Computed values

GaN(000-1) with a ScB12 overlayer
functional: r2SCAN with HSE06 band edges
remark: this method failed its lab check
electron barrier: 0.36 eV
hole barrier: 2.79 eV

BAs(110) with a Hf overlayer
functional: r2SCAN with HSE06 band edges
remark: this method failed a lab check: a barrier's change between two contacts on one III–V crystal; this method failed a lab check: a barrier's change between two nitrides or other such compounds on Si or Ge
electron barrier: 1.08 eV
hole barrier: 0.68 eV

3C-SiC(110) with a MoIr3 overlayer
functional: r2SCAN with HSE06 band edges
remark: this method failed its lab check
electron barrier: 0.63 eV
hole barrier: 1.59 eV

GaP(100) with an IrSi overlayer
functional: r2SCAN with HSE06 band edges
remark: this method failed a lab check: a barrier's change between two contacts on one III–V crystal; this method failed a lab check: a barrier's change between two nitrides or other such compounds on Si or Ge
electron barrier: 1.27 eV
hole barrier: 0.96 eV

Ir(111)/SiO2(110) (rutile type) stack
functional: r2SCAN+rVV10 with HSE06 band edges
electron barrier: 3.30 eV

Si(100) with a MoSi2 overlayer, with Be segregation
functional: r2SCAN with HSE06 band edges
remark: this method failed its lab check
electron barrier: 0.62 eV
hole barrier: 0.50 eV

VIr on AlAs(001)
functional: r2SCAN with HSE06 band edges
remark: this method failed its lab check
electron barrier: 0.74 eV
hole barrier: 1.25 eV

P6/mmm TiB2(10-11) on F-43m CdSe(110)
functional: r2SCAN+rVV10 with HSE06 band edges
remark: this method failed a lab check: a barrier's change between two metals on one substrate
electron barrier: -0.39 eV
hole barrier: 1.78 eV